Computed values

compound & space group & case & functional & remark & result \\
\hline
lanthanum oxide (La2O3) & #164 & A-type structure, in shear on (0001) along [-12-10], other stresses relaxed & r2SCAN meta-GGA & the structure may change to another form before the highest stress; the indices depend on the axes' setting, which may be turned 180° about c from the usual one & shear force per unit deformed area at 45.5% shear strain 5.61 GPa; shear force per unit deformed area at 49% shear strain 5.47 GPa \\
tungsten (W) & #229 & interstitial S (S_i), lowest-energy site, S coordinated by 6 W, relative to gas-phase S2 & PBEsol on rescaled r2SCAN geometries & not checked against measurements & solution energy E_sol excluding zero-point energy 4.86 eV; zero-point-corrected dissolution energy (zero-point term from r²SCAN) 4.92 eV \\
an isolated pair of neutral Be and Pd atoms & - & lowest electronic state found, classical scattering by the repulsive part of the potential, by centre-of-mass energy & scalar-relativistic r2SCAN & not checked against measurements & transport cross section at 100 eV 2.19 Å²; transport cross section at 300 eV 1.22 Å²; transport cross section at 1000 eV 0.544 Å²; transport cross section at 3000 eV 0.230 Å² \\
amorphous indium gallium zinc oxide with an atomic ratio of In:Ga:Zn = 3:2:1 & - & O atom (bonded to 1 In, 1 Ga and 1 Zn; to 1 In and 2 Ga without the defect; 3.13 Å from the defect) at an O vacancy (charge +2; the missing O was bonded to 3 In and 1 Ga; nearest metals Ga at 2.1 Å, In at 2.3 Å, In at 2.4 Å, In at 2.8 Å and Zn at 2.9 Å) & HSE06 on r2SCAN geometries & such values missed their lab check; a learned potential made the glass; includes a lasting rearrangement of the glass & ¹⁷O quadrupolar coupling constant C_Q 5.05 MHz \\
TiN(111), with a full layer of NH in the places of the next N & - & reaction N-H* + Hf(NMe2)4 → N-Hf(NMe2)3* + HNMe2 (Hf(NMe2)4 = tetrakis(dimethylamido)hafnium), 0.93 nm² cell & optB88-vdW//r2SCAN+rVV10 & not checked against measurements; includes a surface proton's move & ΔE_rxn (separated reactants → separated products) -0.87 eV \\
tetragonal P4mm PbTiO3(001) slab between two Rh-terminated RhAl(001) contacts held at the same potential & - & 16 cation planes thick, ending in TiO2 below and PbO above, CsCl-type RhAl strained to fit the film, abrupt single-domain model & TASK on r2SCAN+rVV10 geometries & not checked against measurements; the electrode is strained by up to 7.8%; carriers spilled into the film in r2SCAN+rVV10, so barriers and fields reflect a pinned band edge, not the interface & difference in electron barrier height averaged over both contacts (upward minus downward polarisation) 0.70 eV \\
InGaZnO4 (amorphous, low density, 5.24 g/cm³) & - & O atom (bonded to 3 In; 2.55 Å from the defect) at interstitial H (charge -1; as a hydroxyl; nearest metals Zn at 2.3 Å, Zn at 2.6 Å, In at 2.9 Å, In at 3.0 Å and In at 3.3 Å) & LAK on r2SCAN geometries & such values missed their lab check; a learned potential made the glass; metals trap two of the electrons, and in HSE06 such forms are almost never as stable as charge +1; the sign means little, as η is near 1 & ¹⁷O quadrupolar coupling constant C_Q -4.21 MHz \\
a-Si3N4 slab terminated by NH2 (4.3 nm⁻²) and NH (4.3 nm⁻²) & - & MoCl5 adsorbed on a full inhibitor layer of butylamine (bound by BuNH2 → C4H11N*; 1.7 per nm²), less one molecule per cell,, 1.16 nm² surface unit cell & rev-vdW-DF2//r2SCAN+rVV10 & not checked against measurements; a better pose may have been missed; one patch of a glass that a learned potential made; the slab has a lower form & energy change on adsorption of the intact molecule (negative if bound) -1.75 eV \\
elementary step Rh(CH2CHCH2)3* + H* → Rh(CH2CHCH2)2* + CH3CHCH2* on Al/Rh-terminated RhAl(110) & - & - & rev-vdW-DF2 & this method puts whole depositions too far uphill & reaction energy relative to isolated adsorbed species, without coadsorbate interactions -2.32 eV \\
gaseous RuBr2(CO)4 & - & name: dibromotetracarbonylruthenium & binary-encounter-Bethe (BEB) theory on Hartree-Fock orbitals with an ωB97M-V threshold & not checked against measurements; Hartree-Fock's electronic state may differ from DFT's & total EI cross section (10 eV) 0.171 Å²; total EI cross section (12 eV) 1.40 Å²; total EI cross section (15 eV) 3.95 Å²; total EI cross section (20 eV) 7.78 Å²; total EI cross section (30 eV) 14.4 Å²; total EI cross section (50 eV) 20.2 Å² \\
OH-terminated α-cristobalite SiO2(101) bearing 4.9 single Si–OH groups per square nanometer & - & surface O atom (bonded to Si, and to Hf of the adsorbate; 0.4 Å below the adsorbate-free surface's top heavy atom) beside the adsorbed product of the step O-Hf(C5H5)(NMe2)2* + H2 → O-HfH(C5H5)(NMe2)* + HNMe2 (earlier: HfCp(NMe2)3 binds at O-H and loses NMe2 as HNMe2), areal coverage of 0.61 per square nanometer & PBEsol ΔSCF on r2SCAN+rVV10 geometries & its lab check passed, but had no case like this; the product may have lower forms & oxygen 1s ionisation energy referred to the adsorbate-free surface's vacuum level after calibration against a single measured line 536.83 eV; EB(O 1s) − EB(substrate O 1s) -1.11 eV \\
gaseous Mg(OAc)2⁺ & - & doublet, rearranged, cation of: bis(acetato)magnesium & ωB97X-D3(BJ) & - & vibrational zero-point energy 2.768 eV \\
polar orthorhombic (Pca21) HfO2 & - & (111) film at +2% biaxial strain, uniform polarization reversal through the tetragonal structure & HSE06 on r2SCAN+rVV10 geometries & the tetragonal structure is no minimum here, so the path may pass by others & calculated VBM–CBM gap (at the transition state) 6.38 eV \\
rhodium silicide (RhSi) & #198 & free-standing (111) nanofilm (thickness 1.08 nm), thickness: 16 atomic layers, surfaces: nonequivalent, top termination: Rh, cut 0.81 Å above the next Si layer, temperature: 300 K, current direction: [1-21] & RPBE on rescaled r2SCAN geometries & not checked against measurements & ballistic conductance per unit width G/W 2.86 G₀/nm; ballistic conductance per unit area 0.202 ×10¹⁵ S/m²; ballistic conductance per unit area relative to bulk 1.94; ratio of electrical conductivity to that of the bulk for a common constant relaxation time 0.937 \\
gas-phase reaction [Sr(NEt2)2]2 → 2 Sr(NEt2)2 & - & - & ωB97M-V//PBE0-D3(BJ) & not checked against measurements & enthalpy change of dissociation at 298 K 240.3 kJ mol⁻¹; G(products) − G(reactants) at 298 K and 1 bar 164 kJ mol⁻¹; G(products) − G(reactants) at 500 K and 1 bar 113 kJ mol⁻¹; G(products) − G(reactants) at 700 K and 1 bar 64 kJ mol⁻¹ \\
barium tantalum selenide BaTaSe3 & #194 & r2SCAN-optimized geometry & PBEsol + Boltzmann transport with a constant mean free path & not checked against measurements; without dispersion, so weakly bound layers or chains may lie too far apart & orbital magnetoresistance with the field perpendicular to the current (three-axis average, field × mean free path = 100 T nm) 0.61 %; orbital magnetoresistance with the field perpendicular to the current (three-axis average, field × mean free path = 1000 T nm) 28 %; longitudinal orbital magnetoresistance Δρ/ρ at Bℓ = 100 T nm, averaged over three axes 0.14 %; longitudinal orbital magnetoresistance Δρ/ρ at Bℓ = 1000 T nm, averaged over three axes 6.1 % \\
Si-terminated fluorite CoSi2(111) / about 10 Å of melt-quenched TaN / Si-terminated fluorite CoSi2(111) junction & - & lowest-E of 3 small samples, bottom → top, close-packed rows ∥, leads aligned & DFT (PBEsol) & the same calculation in r2SCAN missed its lab check; a learned potential made the glass & W_sep,rigid at the weakest cut 3.53 J m⁻²; relaxed separation work at the cut weakest under rigid separation 2.94 J m⁻²; rigid work of separation (between the lower CoSi2 and the TaN) 3.53 J/m²; rigid work of separation (between the TaN and the upper CoSi2) 4.46 J/m² \\
gas-phase reaction AgCl(CO) → AgCl + CO & - & - & a collision-limit estimate on ωB97M-V//PBE0-D3(BJ) & not checked against measurements & upper-bound log10 k(p→∞) at 200 °C, with k in s⁻¹ 7.1; upper-bound log10 k(p→∞) at 300 °C, with k in s⁻¹ 8.9; upper-bound log10 k(p→∞) at 400 °C, with k in s⁻¹ 10.2 \\
ordered Sc0.125Al0.875N & #8 & interstitial Mo (Mo_i), ordered alloy, under the most favorable growth conditions for the defect, Δμ_Mo = 0 eV relative to the elemental phase & r2SCAN with HSE06 band edges & a lower state may be missing; an unsure finite-size correction; not checked against measurements & E_form at the VBM (q = +6) -2.22 eV; E_form at the VBM (q = +5) -2.23 eV; E_form at the VBM (q = +4) -1.30 eV; E_form at the VBM (q = +3) -0.33 eV; E_form at the VBM (q = +2) 1.68 eV; midgap formation energy 7.03 eV \\
gaseous SrI2 & - & name: strontium diiodide & ωB97M-V//ωB97X-D3(BJ) & - & cation relaxation energy (E_rearranged − E_neutral geometry) -1.14 eV; E(anion//anion) − E(anion//neutral) -0.22 eV \\
clean C54-TiSi2(001) slab & - & surface Ti atom (bonded to 8 Si, and to O of the adsorbate; level with the adsorbate-free surface's top heavy atom; one of 2 alike) beside intact adsorbed hexafluoroacetylacetone (enol), areal coverage of 0.64 per square nanometer & r2SCAN on r2SCAN+rVV10 geometries & the thin slab distorts; the surface is metastable, as it has a lower form & ground-state partial charge on Ti from Bader analysis 1.31 e; Bader charge of Ti with the core hole (hole charge included) 0.92 e; difference between the highest and lowest initial-state Ti 2p3/2 shifts of like atoms 0.19 eV \\
gas-phase reaction W(NtBu)2(OiPr)2 → W(NtBu)2(OH)(OiPr) + propene & - & - & transition-state theory on PBE0-D3(BJ) & not checked against measurements & log10 k∞ (s⁻¹) at 200 °C -13.1; log10 k∞ (s⁻¹) at 300 °C -8.3; log10 k∞ (s⁻¹) at 400 °C -5.0 \\
amorphous indium gallium zinc oxide with an atomic ratio of In:Ga:Zn = 3:1:2 & - & 11 non-hydroxyl O atoms (those within 4 Å of the defect) at interstitial H (charge +1; as a hydroxyl; nearest metals Zn at 2.3 Å, Zn at 2.3 Å, In at 2.6 Å, In at 2.9 Å and In at 3.0 Å) & r2SCAN meta-GGA & not checked against measurements; a learned potential made the glass; without the cell's charged background, about 0.2 eV higher per unit of positive charge & mean O 1s binding energy shift in the initial-state approximation, relative to the same atoms without the defect 0.26 eV \\
clean copper (111) surface & - & reaction RuO4 → RuO3* + O* at a full inhibitor layer of pivalic acid (bound by tBuCOOH → C5H9O2* + ½ H2; 3.4 per nm²), less one molecule per cell,, at a gas pressure of 10 Pa, in a 1.48 nm² simulation cell & transition-state theory on optB88-vdW//r2SCAN+rVV10 & not checked against measurements; the inhibitors move aside, over an unknown barrier; with estimated vibrations & activation energy for reaction out of the adsorbed state from the Arrhenius equation at 250 °C 0.95 eV; base-10 logarithm of the unimolecular rate constant from the adsorbed state in s⁻¹ at 250 °C 4.0; log10 of the reverse rate constant in s⁻¹ at 250 °C 10.9; log10(r_fwd / s⁻¹) per site at 250 °C, reverse reaction neglected 3.8 \\
aqueous cleavage of the Ge-O bond of GeH(GeH3)2-OH (a cluster model of germanium) by HF with H3O⁺ & - & associative mechanism, 3 additional explicit waters, preformed etchant complex at 1 mol/L & ωB97M-V/SMD//B3LYP-D4 & this method missed its lab check; rough, as its top isn't a saddle & gas-phase electronic contribution to ΔG‡ at 25 °C -64.8 kJ mol⁻¹; continuum solvation contribution to the Gibbs energy of activation at 25 °C 13.9 kJ mol⁻¹; ΔZPE‡ at 25 °C 10.5 kJ mol⁻¹; thermal enthalpy correction to ΔG‡ (excluding ZPE) at 25 °C 4.2 kJ mol⁻¹; entropy term (-TΔS) of the free energy barrier at 25 °C 46.2 kJ mol⁻¹ \\
gaseous AlCl2(NSi2H6) & - & name: dichloro(disilylamido)aluminium & r2SCAN-D4//ωB97X-D3(BJ) & not checked against measurements & adiabatic ionization energy 9.19 eV; EA_ad 1.34 eV; vertical detachment energy of the anion 2.62 eV \\
initially unpassivated molybdenum (110) surface with hydrogen adsorbed to an areal density of 10.7 atoms/nm² & - & surface unit cell of 0.84 nm² & r2SCAN+rVV10 & from a provisional projection & pre-modification mean ICOHP of the Mo-Mo back bonds that survive, at surface Mo that becomes bonded to 2 added H -2.27 eV; ICOHP_avg,after of retained Mo–Mo back bonds for surface Mo coordinated by 2 added H -2.10 eV \\
Si2H6/β-Ga2O3(010) adsorption system, bare surface & - & coverage 0.73 per nm², reacted: split into Si2H5 (on O) and H (on Ga), 1 Si-H bond opened & RPBE-D3//r2SCAN+rVV10 & not checked against measurements; the surface is metastable, as it has a lower form; other products may be lower & reactive adsorption energy from the gas (negative if exothermic) -2.18 eV \\
(0001) surface of ruthenium carrying 1.0 Cl per nm² on the terrace & - & etch step *Ru + *Cl → RuCl(g) (the Ru is an adatom, and takes Cl from the terrace), surface unit cell of 1.01 nm² & r2SCAN+rVV10 & not checked against measurements; the open-shell product is less sure & max_(i<j) (Ej − Ei) along the reaction path, including desorption 5.62 eV \\
adsorbed SiHCl on the Mo–Si-terminated t-MoSi2(110) surface (t = tetragonal) & - & - & rev-vdW-DF2 & some starts fell apart, so it may be short-lived & adsorbate net charge from Bader charge analysis -0.46 e; work function change upon adsorption at one adsorbate per 1.25 nm² 0.24 eV; largest harmonic frequency of the adsorbed species 1508 1/cm \\
gas-phase negative ion formation via e⁻ + PBr2 → PBr⁻ + Br & - & - & CCSD(T)//ωB97X-D3(BJ) & not checked against measurements & Eth (thermochemical, 0 K) 1.30 eV \\
alpha-alumina & #167 & substitutional Sc impurity at the Al site (Sc_Al), charge 0, atom: Al with 6 O at 1.86 to 1.97 Å, 3.7 Å from the defect & HSE06 ΔSCF on r2SCAN geometries & such values missed their lab check, which had only other elements & Al 2p XPS chemical shift relative to the defect-free host 0.04 eV \\